Calculated properties

We ran r2SCAN+U+rVV10 on CuRb$_2$Br$_2$Cl$_2$ (space group Cmce) and found that its mean atomic spin moment of copper including its induced spin density is 1 μ_B.
We ran r2SCAN+U on SrCuTe$_2$O$_6$ (space group C2/c) and found that its mean atomic spin moment of copper including its induced spin density is 1 μ_B.
We ran r2SCAN meta-GGA on Y2CuO4 (space group I4/mmm) and found that its mean atomic spin moment of copper including its induced spin density is 0.59 μ_B.
When Mn$_2$CoLi$_3$O$_6$ (space group C2) is calculated with r2SCAN+U, the mean atomic spin moment of cobalt including its induced spin density is 3 μ_B.
We ran r2SCAN meta-GGA on Sr2PtScO6 (space group Fm-3m) and found that its mean atomic spin moment of platinum including its induced spin density is 0.69 μ_B.
When FeLa$_2$N$_3$ (space group Immm) is calculated with r2SCAN meta-GGA, the mean atomic spin moment of iron including its induced spin density is 2.81 μ_B.
When MgGe2VO6 (space group P21/c) is calculated with r2SCAN meta-GGA, the mean atomic spin moment of vanadium including its induced spin density is 2.91 μ_B.
When AlGdO$_3$ (space group Imma) is calculated with r2SCAN meta-GGA, the mean atomic spin moment of gadolinium including its induced spin density is 7 μ_B.
We ran r2SCAN meta-GGA on CoMo$_3$Zr$_2$ (space group R$\bar{3}$m) and found that its mean atomic spin moment of cobalt including its induced spin density is 1.46 μ_B.
We ran r2SCAN meta-GGA on VYS$_3$ (space group Pnma) and found that its mean atomic spin moment of vanadium including its induced spin density is 2 μ_B.
We ran r2SCAN meta-GGA on Al$_3$TiSc$_2$ (space group Imma) and found that its mean atomic spin moment of titanium including its induced spin density is 1.15 μ_B.
When Na$_2$NiAsO$_7$C (space group P2$_1$/m) is calculated with r2SCAN+U, the mean atomic spin moment of nickel including its induced spin density is 1 μ_B.
We ran r2SCAN meta-GGA on K2VS2F (space group P-3m1) and found that its mean atomic spin moment of vanadium including its induced spin density is 2 μ_B.
When AlGdBa$_2$Se$_5$ (space group P$\bar{1}$) is calculated with r2SCAN+rVV10, the mean atomic spin moment of gadolinium including its induced spin density is 7 μ_B.
When VFrCl$_3$ (space group P6$_3$/mmc) is calculated with r2SCAN+U+rVV10, the mean atomic spin moment of vanadium including its induced spin density is 3 μ_B.
We ran r2SCAN+U on MoYO$_4$ (space group C2/c) and found that its mean atomic spin moment of molybdenum including its induced spin density is 1 μ_B.
We ran r2SCAN meta-GGA on SnFe$_2$Ba$_3$O$_9$ (space group P$\bar{3}$m1) and found that its mean atomic spin moment of iron including its induced spin density is 3.98 μ_B.
We ran r2SCAN meta-GGA on CoSr$_2$N (space group P4/mmm) and found that its mean atomic spin moment of cobalt including its induced spin density is 0.98 μ_B.
When OsOF$_5$ (space group Pna2$_1$) is calculated with r2SCAN+rVV10, the mean atomic spin moment of osmium including its induced spin density is 1 μ_B.
When C$_{13}$H$_9$CoN$_5$O$_5$ (space group C2/c) is calculated with r2SCAN+rVV10, the mean atomic spin moment of cobalt including its induced spin density is 3 μ_B.
When RuInSr$_2$O$_6$ (space group C2/m) is calculated with r2SCAN meta-GGA, the mean atomic spin moment of ruthenium including its induced spin density is 3 μ_B.
We ran r2SCAN+rVV10 on Ag2NaGeF8 (space group P2/m) and found that its mean atomic spin moment of silver including its induced spin density is 0.50 μ_B.
We ran r2SCAN meta-GGA on NiAs-type TiSe and found that its mean atomic spin moment of titanium including its induced spin density is 1.23 μ_B.
When CrNaGeS$_3$ (space group P2$_1$/m) is calculated with r2SCAN+rVV10, the mean atomic spin moment of chromium including its induced spin density is 3 μ_B.